BEEF-vdW predicts that AgAuSn8 (C222) (-1% biaxial strain in the (100) plane) (remark: doubtful: it relaxed to a cell whose proportions differ from the given one's by over 8%) has a mean density of states in a window of roughly ±0.2 eV centred on EF of 0.497 states/eV per atom, a strain energy of 1.168 meV per atom and an average in-plane normal stress (+ tensile, − compressive) of -0.438 GPa.
PBEsol gives ordered CdS0.25Se0.5Te0.25 (P4/mmm) a mean density of states in a window of roughly ±0.2 eV centred on EF of 0.206 states/eV per atom.
optB88-vdW predicts that HfNbSnC (P-3m1) has a mean density of states in a window of roughly ±0.2 eV centred on EF of 0.383 states/eV per atom.
optB88-vdW predicts that NbZn2Al (P4/mmm) has a mean density of states in a window of roughly ±0.2 eV centred on EF of 0.231 states/eV per atom and an average Fermi velocity of 6.663 10⁵ m/s.